Computed values

| Formula | System | Theory | Remark | Result |
|---|---|---|---|---|
| gaseous Fe(CO)3(N2) | name: tricarbonyl(dinitrogen)iron | G0W0@ωB97X-D3(BJ)//ωB97X-D3(BJ) | not checked against measurements | electron binding energy of occupied level 1, numbered downward from the highest with degenerate levels taken together 7.5 eV; electron binding energy of occupied level 2, numbered downward from the highest with degenerate levels taken together 7.7 eV; electron binding energy of occupied level 3, numbered downward from the highest with degenerate levels taken together 8.0 eV; electron binding energy of occupied level 4, numbered downward from the highest with degenerate levels taken together 8.6 eV; electron binding energy of occupied level 5, numbered downward from the highest with degenerate levels taken together 8.9 eV; electron binding energy of occupied level 6, numbered downward from the highest with degenerate levels taken together 14.3 eV |
| gaseous ZnEt(SiMe3) | name: ethyl(trimethylsilyl)zinc | G0W0@ωB97X-D3(BJ)//ωB97X-D3(BJ) | - | electron binding energy of occupied level 1, numbered downward from the highest with degenerate levels taken together 8.2 eV |
| gaseous AlCl(OtBu) | name: (tert-butoxo)chloroaluminium | G0W0@ωB97X-D3(BJ)//ωB97X-D3(BJ) | not checked against measurements | electron binding energy of occupied level 1, numbered downward from the highest with degenerate levels taken together 8.7 eV; electron binding energy of occupied level 2, numbered downward from the highest with degenerate levels taken together 10.7 eV; electron binding energy of occupied level 3, numbered downward from the highest with degenerate levels taken together 12.0 eV; electron binding energy of occupied level 4, numbered downward from the highest with degenerate levels taken together 12.0 eV; electron binding energy of occupied level 5, numbered downward from the highest with degenerate levels taken together 12.7 eV; electron binding energy of occupied level 6, numbered downward from the highest with degenerate levels taken together 13.3 eV |
| gaseous RhCp(chd) | name: (1,3-cyclohexadiene)(cyclopentadienyl)rhodium | G0W0@ωB97X-D3(BJ)//ωB97X-D3(BJ) | not checked against measurements | electron binding energy of occupied level 1, numbered downward from the highest with degenerate levels taken together 7.2 eV; electron binding energy of occupied level 2, numbered downward from the highest with degenerate levels taken together 8.0 eV; electron binding energy of occupied level 3, numbered downward from the highest with degenerate levels taken together 8.2 eV; electron binding energy of occupied level 4, numbered downward from the highest with degenerate levels taken together 8.5 eV; electron binding energy of occupied level 5, numbered downward from the highest with degenerate levels taken together 10.0 eV; electron binding energy of occupied level 6, numbered downward from the highest with degenerate levels taken together 10.8 eV |
| gaseous Si(allyl)Me3 | name: (allyl)trimethylsilane | G0W0@ωB97X-D3(BJ)//ωB97X-D3(BJ) | - | electron binding energy of occupied level 1, numbered downward from the highest with degenerate levels taken together 9.1 eV; electron binding energy of occupied level 2, numbered downward from the highest with degenerate levels taken together 10.9 eV; electron binding energy of occupied level 3, numbered downward from the highest with degenerate levels taken together 11.4 eV; electron binding energy of occupied level 4, numbered downward from the highest with degenerate levels taken together 12.5 eV; electron binding energy of occupied level 5, numbered downward from the highest with degenerate levels taken together 13.2 eV; electron binding energy of occupied level 6, numbered downward from the highest with degenerate levels taken together 13.6 eV |
| gaseous BCl2Br | name: bromodichloroborane | G0W0@ωB97X-D3(BJ)//ωB97X-D3(BJ) | - | electron binding energy of occupied level 1, numbered downward from the highest with degenerate levels taken together 11.2 eV; electron binding energy of occupied level 2, numbered downward from the highest with degenerate levels taken together 11.6 eV; electron binding energy of occupied level 3, numbered downward from the highest with degenerate levels taken together 12.4 eV; electron binding energy of occupied level 4, numbered downward from the highest with degenerate levels taken together 14.1 eV; electron binding energy of occupied level 5, numbered downward from the highest with degenerate levels taken together 15.1 eV; electron binding energy of occupied level 6, numbered downward from the highest with degenerate levels taken together 15.5 eV |
| gaseous AlMe(SMe) | name: (methanethiolato)(methyl)aluminium | G0W0@ωB97X-D3(BJ)//ωB97X-D3(BJ) | not checked against measurements | electron binding energy of occupied level 1, numbered downward from the highest with degenerate levels taken together 7.6 eV; electron binding energy of occupied level 2, numbered downward from the highest with degenerate levels taken together 9.3 eV; electron binding energy of occupied level 3, numbered downward from the highest with degenerate levels taken together 10.0 eV; electron binding energy of occupied level 4, numbered downward from the highest with degenerate levels taken together 10.4 eV; electron binding energy of occupied level 5, numbered downward from the highest with degenerate levels taken together 11.6 eV; electron binding energy of occupied level 6, numbered downward from the highest with degenerate levels taken together 12.0 eV |
| gaseous GeHFCl2 | name: dichlorofluorogermane | G0W0@ωB97X-D3(BJ)//ωB97X-D3(BJ) | - | electron binding energy of occupied level 1, numbered downward from the highest with degenerate levels taken together 12.5 eV; electron binding energy of occupied level 2, numbered downward from the highest with degenerate levels taken together 12.6 eV; electron binding energy of occupied level 3, numbered downward from the highest with degenerate levels taken together 13.0 eV; electron binding energy of occupied level 4, numbered downward from the highest with degenerate levels taken together 14.1 eV; electron binding energy of occupied level 5, numbered downward from the highest with degenerate levels taken together 14.2 eV; electron binding energy of occupied level 6, numbered downward from the highest with degenerate levels taken together 15.9 eV |